Calculated properties

At the r²SCAN level, LaHfAu2Ga2 (P-6m2, no. 187) shows an electric field gradient Vzz at Hf of -1.04 ×10²¹ V/m². According to r²SCAN, CaAg6F12 (P-1) has a shortest Ag–F bond length of 2.07 angstrom and a shortest Ca–F bond length of 2.20 angstrom. At the r²SCAN level, the 193Ir Mössbauer effect in La2Mg4IrPd (Amm2, no. 38) shows a nuclear quadrupole splitting of Ir of 4.71 mm/s, an electric field gradient Vzz at Ir of 26.6 ×10²¹ V/m² and an Ir quadrupolar asymmetry parameter ηQ of 0.98. At the r²SCAN with HSE06 band edges level, an oxygen self-interstitial in WSb2O6 (P-1, no. 2) (remark: further charges may be stable) shows a ZPL energy for electron capture by the +2 charge state of 1.73 eV, a reorganization energy for electron capture by the q = +2 defect of 0.92 eV, a mean phonon energy Eph for capture of an electron by the +2 charge state of 54 meV, a lower bound on the Huang–Rhys factor S for electron capture in charge state +2 of 16.9, a classical ΔEb for nonradiative electron capture at charge +2 of 0.18 eV and a luminescence peak if a centre of charge +2 captures an electron radiatively of 0.82 eV.